Calculated properties

* amorphous InGaZnO<sub>4</sub> with a low mass density of 5.24 g cm⁻³, O atom (bonded to 2 In and 1 Ga at 1.82 to 2.15 Å), quenched sample no. 5, free of defects: HSE06 on r²SCAN geometries (remark: such values missed their lab check; a learned potential made the glass) quadrupole coupling C_Q of ¹⁷O 4.30 MHz
* reaction Al(iPr-amd)(C2H5)2* → Al(iPr-amd)(C2H5)* + C2H5* on Al-terminated θ-CuAl2(001), iPr-amd: N,N'-diisopropylacetamidinate: harmonic transition-state theory on optB88-vdW//rev-vdW-DF2 (remark: the same calculation in rev-vdW-DF2 missed its lab check on barriers) log10 of the forward rate constant in s⁻¹ (200 °C) 4.5, log10 of the forward rate constant in s⁻¹ (300 °C) 5.9, log10 of the forward rate constant in s⁻¹ (400 °C) 6.9, log10 of the backward rate constant in s⁻¹ (300 °C, per site at unit coverages) -0.6, log10 of the reaction probability per collision from the gas (300 °C) -6.2
* the reaction CH4* → CH3* + H* on Ir(211): RPBE//rev-vdW-DF2 (remark: the reactant is unbound in this method, so this means little) activation barrier from the adsorbed reactant 0.31 eV
* polar orthorhombic (Pca21) Hf0.5Zr0.5O2 with Al on 6.25% of the cation sites, Ce on 3.12% of the cation sites and compensating vacancies on 1.56% of the O sites, stress-free, one quasi-random Zr15Hf14Al2CeO63 cell, uniform polarization reversal with the polar and spacer layers swapping roles: DFT-PBEsol (remark: the same calculation in r2SCAN+rVV10 missed its lab check; real films switch at far lower fields) intrinsic coercive field from the path's steepest slope (forward) 9.7 MV/cm, intrinsic coercive field from the path's steepest slope (backward) 8.9 MV/cm
* N_O in amorphous In-Ga-Zn-O (In:Ga:Zn = 2:1:3), E<sub>F</sub> = E<sub>CBM</sub>, chemical potentials from ½N<sub>2</sub> and ½O<sub>2</sub>, O site with bonds of 1.86 Å to Ga, 1.99 and 2.07 Å to Zn and 2.24 Å to In before substitution: HISS (remark: a learned potential made the glass; not checked against measurements, and a related check on crystals missed; one site in one model) formation energy (charge +1) 6.49 eV, formation energy (charge -1) 3.16 eV
* molybdenum silicide Mo<sub>5</sub>Si<sub>3</sub> [I4/mcm], Mo monovacancy, Mo at the 16k position: RPBE + dilute-defect thermodynamics (remark: not checked against measurements) effective formation energy at low temperature (stoichiometric crystal) 1.76 eV
* amorphous Ta2O5 with 4.7 OH per nm², reaction C3H9OSi* + H* → C3H10OSi at a full inhibitor layer of (dimethylamino)trimethylsilane (bound by SiMe3(NMe2) + H* → SiC3H9* + C2H7N; 3.9 per nm²), 1.27 nm² cell: rev-vdW-DF2//r²SCAN+rVV10 (remark: r2SCAN+rVV10 missed its lab check on layers' densities and losses; one patch of a glass that a learned potential made; the slab has a lower form) activation barrier 1.09 eV, reaction energy (to the adsorbed products) 0.50 eV, reaction energy (to the separated products) 1.24 eV, desorption energy of the gaseous product 0.74 eV
* elementary step CH<sub>3</sub>CCC(CH<sub>3</sub>)O* → CH<sub>3</sub>CCCCH<sub>3</sub>* + O* at the Al/Rh-terminated (110) surface of RhAl: r²SCAN+rVV10//rev-vdW-DF2 (remark: the same calculation in rev-vdW-DF2 missed its lab check) activation barrier from the adsorbed reactant 1.05 eV, energy of the transition state relative to the gas-phase reactant -1.99 eV
* H-terminated Si(100)-(2×1) with one H per dimer atom, reaction Si-H* + SiH3(NSi2H6) → Si-SiH3* + disilazane (ligand exchange on a hydrogen-ended surface), simulation cell of area 1.18 nm²: transition-state theory on HSE06-D3(BJ)//r²SCAN+rVV10 with a CCSD(T) cluster correction (remark: not checked against measurements) log10 of the rate of crossing the barrier in s⁻¹ (from the gas at 1 Torr, per free site, 100 °C) -18.1, log10 of the rate of crossing the barrier in s⁻¹ (from the gas at 1 Torr, per free site, 200 °C) -14.2, log10 of the rate of crossing the barrier in s⁻¹ (from the gas at 1 Torr, per free site, 300 °C) -11.7, log10 of the rate of crossing the barrier in s⁻¹ (from the gas at 1 Torr, per free site, 400 °C) -9.9, log10 of the rate constant of crossing the barrier in s⁻¹ (from the adsorbed state, 100 °C) -13.1, log10 of the rate constant of crossing the barrier in s⁻¹ (from the adsorbed state, 200 °C) -7.8
* gaseous BH(OSiMe3), name: hydrido(trimethylsiloxo)boron: ωB97M-V//ωB97X-D3(BJ) (remark: not checked against measurements) adiabatic ionization energy 5.49 eV
* surface reaction Al(CH<sub>3</sub>)<sub>2</sub>ClF_ads → Al(CH<sub>3</sub>)ClF_ads + CH<sub>3</sub>_ads on Al<sub>3</sub>Ta(110), Al termination: harmonic transition-state theory on r²SCAN+rVV10//rev-vdW-DF2 (remark: the same calculation in rev-vdW-DF2 missed its lab check on barriers) log10 of the forward rate constant in s⁻¹ (200 °C) 2.2, log10 of the forward rate constant in s⁻¹ (300 °C) 3.8, log10 of the forward rate constant in s⁻¹ (400 °C) 4.9, log10 of the backward rate constant in s⁻¹ (300 °C, per site at unit coverages) 1.3
* α-cristobalite SiO<sub>2</sub>(101) surface with 4.9 single silanol groups per nm², O atom (bonded to C and Al; accepting 2 H bonds from O) of intact adsorbed AlMe2(OiPr), adsorption density 0.61 nm⁻²: HSE06 ΔSCF on r²SCAN+rVV10 geometries (remark: its lab check passed, but had no case like this) core-level O 1s binding energy (from the vacuum level of the adsorbate-free surface, calibrated to one measured line) 536.81 eV, core-level O 1s binding-energy shift (relative to the substrate's own line) -1.14 eV
* the reaction chain-C6* → 2 CCC* on Si-terminated tetragonal MoSi2(112), chain-C6: a chain of bare carbon atoms: optB88-vdW//rev-vdW-DF2 (remark: not checked against measurements; the surface itself rearranges) reaction energy (each species adsorbed separately) 0.40 eV
* clean Ru(0001) surface, octylphosphonic acid adsorbed, supercell area of 1.57 nm²: RPBE//r²SCAN+rVV10 (remark: not checked against measurements; crowded by its periodic images) molecular adsorption energy (negative if bound) 0.43 eV
* bimolecular gas-phase exchange IrH(CO)<sub>4</sub> + SiH<sub>2</sub>Cl<sub>2</sub> → IrCl(CO)<sub>4</sub> + SiH<sub>3</sub>Cl: PW6B95-D3(BJ)//ωB97X-D3(BJ) (remark: not checked against measurements) reaction enthalpy at 298 K 96.3 kJ/mol
* reaction CH<sub>2</sub>SH(g) → HSCH(g) + H(g), parent molecule: sulfanylmethyl radical: CCSD(T)//ωB97X-D3(BJ) (remark: not checked against measurements) bond dissociation energy at 0 K 3.70 eV